Calculated properties

Sc-doped polar orthorhombic Hf₀.₅Zr₀.₅O₂ (Pca2₁) with Sc on 18.8% of cation sites and charge-compensating vacancies on 4.69% of O sites, fully relaxed (zero stress), one Hf₁₃Zr₁₃Sc₆O₆₁ SQS realization, single ferroelectric domain, Voigt axes 1 ∥ long lattice vector and 3 ∥ P counted from fluorite by r2SCAN (remark: not checked against measurements; the polar phase is strongly distorted; a more distorted form of the stress-free polar phase is lower; uncertain, as one strain is very soft) → piezoelectric coefficient d31 8.3 pm/V, piezoelectric coefficient d32 -4.5 pm/V, piezoelectric coefficient d15 13.6 pm/V, piezoelectric coefficient d24 21.7 pm/V
bare (0001)-oriented ruthenium surface, Cl atom (in Cl2Si; bonded to Si) of reacted SiHCl3 (split into Cl2Si (on Ru), H (on Ru) and Cl (on Ru)), at a coverage of 0.99/nm² by r²SCAN+rVV10 (remark: other products may be lower) → Cl–Si bond length 2.06 angstrom, height h above the top non-H atom of the adsorbate-free slab 3.7 angstrom
reactant complex of the gas-phase abstraction Ru(cymene)(tmm) + H → Ru(cyclo[C(C(CH3)2)CHCHC(CH3)CHCH])(tmm) + H2, doublet; cymene: p-cymene, tmm: trimethylenemethane by ωB97M-V//ωB97X-D3(BJ) (remark: not checked against measurements) → relative enthalpy at 298 K (vs. separated reactants) 2.8 kJ/mol
interstitial carbon in a stack of amorphous Al₂O₃ sandwiched between Mo(110) electrodes, interface 1, 1.3 Å from the electrode's surface plane, 8.9×10¹³ /cm² by r2SCAN (remark: one site in one model; includes a wider rearrangement of the stack; not checked against measurements) → formation energy at the electrode's Fermi level (against graphite) 0.09 eV
monoclinic Hf₀.₅Zr₀.₅O₂, space group P21/c, anion-doped with nitrogen (3.12% of anion sites) and containing 1.56% compensating oxygen vacancies, film constrained in plane to the (001) net of the polar phase, biaxially strained by 0%, own lowest-energy orientation, alloy modeled by one Hf₁₆Zr₁₆O₆₁N₂ SQS by r2SCAN (remark: not checked against measurements) → shortest edge length of the pseudo-cubic unit cell 5.053 angstrom, intermediate pseudocubic lattice constant 5.262 angstrom, max(apc, bpc, cpc) 5.306 angstrom
bare AlN(10-10), band of the antisymmetric Al-N stretch of N bonded to two Al and Mo (mixed with the skeletal bend at Mo bonded to Cl, N and two O; one mode per cell) at the reacting site after the step MoO2Cl2 → MoO2Cl* + Cl*, 0.9 nm² cell by rev-vdW-DF2 (remark: the product may have lower forms) → ⟨d⟩ of the stretching bonds 1.899 angstrom
gaseous CHF2CHCF3 by ωB97M-V//ωB97X-D3(BJ) (remark: not checked against measurements) → EA (adiabatic) 2.45 eV
otherwise H-covered Si(110), band of the bend of SiH bonded to three Si (mixed with the bend of H bonded to Ge and Si; 2 modes per cell) at the reacting site after the step GeH3* → GeH* + H2(g) (at two bonded surface atoms (Si-GeH3 and Si-H)), 1.3 nm² cell by r²SCAN+rVV10 (remark: the product may have lower forms) → weight of the assigned motion in the band 70 %
low-density a-InGaZnO₄ (ρ = 4.75 g/cm³), O atom (bonded to 2 In and 1 Ga; 3.37 Å from the defect) at interstitial H (charge +1; as a hydroxyl; nearest metals In at 2.8 Å, In at 2.8 Å, Ga at 2.8 Å, In at 2.9 Å and Ga at 2.9 Å) by r2SCAN (remark: not checked against measurements; a learned potential made the glass; without the cell's charged background, about 0.2 eV higher per unit of positive charge; with the core hole its sign may differ) → initial-state chemical shift of the O 1s binding energy from its mean in the defect-free film -0.39 eV, initial-state ΔBE(O 1s) vs. the same atom without the defect 0.16 eV
reaction Mo(C6H6)* + O* → Mo(cyclo[CCHCHCHCHCH])* + OH* on Mo(110) by harmonic transition-state theory on RPBE//rev-vdW-DF2 → log10 of the site-normalized forward rate constant in s⁻¹ at unit coverages, 200 °C -3.3, log10 of the site-normalized forward rate constant in s⁻¹ at unit coverages, 300 °C -0.5, log10 of the site-normalized forward rate constant in s⁻¹ at unit coverages, 400 °C 1.5, log10(k_rev/s⁻¹) at 300 °C, per site at unit coverages 5.9
In₂O₃ (amorphous), reaction In-O + HF → In-F + H-O of one molecule with one In-O bond, one typical site: 2.18 Å bond, attacked In with 6 O neighbors, leaving O with 4 In neighbors, angles to the bond 102°, 104° and 128° by PBE0-D3(BJ) on r²SCAN+rVV10 geometries (remark: a learned potential made the glass) → calculated Eg (Γ point, unreacted cell without the molecule) 2.79 eV
m-HfO₂, migration of the silicon interstitial, path: the lowest for long-range travel within one plane, charge +4 by HSE06 (remark: not checked against measurements) → lowest principal value of the migration dipole tensor, P_saddle − ⟨P_ground⟩ with the ground state averaged over its orientations (positive when it dilates the lattice) -19.3 eV, middle eigenvalue of ΔP = P_saddle − ⟨P_ground state⟩, with ⟨ ⟩ the average over orientations (positive for lattice expansion) 4.9 eV, largest eigenvalue of ΔPij = Pij(saddle) − ⟨Pij(ground state)⟩ averaged over orientations (positive for lattice expansion) 18.2 eV
B1-phase GaN with Si occupying 12.5% of the cation sites and 4.17% of the cation sites vacant for charge compensation, fully relaxed Ga₄₀Si₆N₄₈ supercell, one special quasi-random structure by r²SCAN+rVV10 (remark: not checked against measurements) → a-axis lattice parameter 4.177 angstrom
Sb_2/α-cristobalite SiO₂(101) with 4.9 single Si–OH groups per nm², adsorption only, no surface reaction by rev-vdW-DF2 (remark: the same calculation in r2SCAN+rVV10 missed its lab check) → energy of the heaped or upright form less the flat-lying form 0.07 eV
Ge_Si in tetragonal MoSi₂(110) (Mo/Si termination, site depth 2.3 Å) by r²SCAN+rVV10 on rescaled rev-vdW-DF2 geometries (remark: the same calculation in rev-vdW-DF2 missed its lab check on pure metals) → E_sub (Ge replacing Si, solid Ge and Si as references) 0.72 eV, E_seg (vs. equivalent site 4.5 Å deep, negative when this site is preferred) 0.07 eV
intermediate in the aqueous cleavage of the Si-N bond of Si(NH2)3-NH2 (a cluster model of silicon nitride) by NH2OH (by its O), 3 further explicit waters, etchant at 1 mol/L, associative path; at this point: adduct by B3LYP-D4/C-PCM → Si(central)–N(leaving) bond length 2.079 angstrom, internuclear separation R(Si–O) of the new bond 1.762 angstrom, bond angle between the newly attached and departing groups 176 deg